formula & space group & case & theory & remark & result \\
\hline
monoclinic In$_{7}$GaTe$_{4}$Se$_{4}$ & Pm & selenium-site sulfur (site 2 of 4), dopant: S, 12.5% & HSE06+D3(BJ) & doubtful: differences from other cells or methods may come from unequal k-meshes, smearings or other settings & theoretical widest gap near the Fermi level 0.727 eV; theoretical gap between filled and empty levels 0.727 eV \\
orthorhombic La$_{3}$Cu & Pnma & (100) slab, film thickness 3.5 Å & BEEF-vdW & doubtful: it includes the strain energy of another functional's geometry & surface energy 1.0 J/m² \\
Pd6CuAs & I4/mmm & (100) surface, 4.0 Å film & PBEsol+DMFT & - & largest lasting moment of a d shell in the paramagnet 0.050 μB; largest instantaneous moment of a d shell 0.702 μB; mass enhancement of the quasiparticles 1.057 \\
orthorhombic BaCaZnS$_{3}$ & Cmcm & zinc-site mercury, substitution level 1/6 & r2SCAN & - & lattice constant a 4.103 Å; lattice constant b 13.71 Å; lattice constant c 10.62 Å; mean distance from the doped site to its 4 nearest neighbours 2.562 Å; change in volume per atom 0.976 % \\
monoclinic CuGaW$_{2}$O$_{8}$ & C2/c & neutral vacant copper site, 48-atom host supercell & CAM-B3LYP & - & theoretical widest gap near the Fermi level 1.450 eV; theoretical gap between filled and empty levels 0.000 eV; net spin moment of the cell 1 μB; largest spin moment on one atom 0.448 μB \\
cubic Cr$_{6}$CoRu & Pm-3 & - & SevenNet-0 (machine-learned potential) & - & volume 12 Å³ per atom \\
rhombohedral SrBiO$_{3}$ & R3 & neutral lithium at an interstitial site, 30-atom host supercell & TM & - & net spin moment of the cell 1 μB; largest spin moment on one atom 0.165 μB \\
tetragonal AgCu$_{2}$GaS$_{4}$ & I-42m & gallium-site tin, substitution level 1/4 & PET-MAD-S 1.6 (machine-learned potential) & - & substitution energy 0.5 eV \\
monoclinic SbS$_{2}$ & C2/m & - & MACE-MPA-0 (machine-learned potential) & doubtful: it includes the strain energy of another functional's geometry & energy of formation -0.2 eV per atom \\
monoclinic Mg$_{2}$Sn$_{2}$P$_{3}$As & C2 & magnesium-site indium, substitution level 1/12 & HSE06 & doubtful & substitution energy 1.6 eV \\
monoclinic Ti$_{5}$O & C2/c & neutral oxygen self-interstitial, 36-atom host supercell & r²SCAN+D3(BJ)-ATM & - & density of states within about 0.4 eV of the Fermi level 0.725 states/eV per atom \\
rhombohedral Pb$_{2}$Cd$_{2}$SnSe$_{5}$ & R-3m & (010) slab, film thickness 8.4 Å & PET-OMAD-S (machine-learned potential) & - & surface energy 0.3 J/m² \\